Compound; Symmetry; System; Method; Remark; E_form [eV]
GaAl2As3 (gallium aluminum arsenide); P3m1; neutral interstitial Al (Al(i)), 36-atom cell, chemical potentials of the pure elements; DFT-PBEsol; doubtful: it includes the strain energy of another functional's geometry; 2.40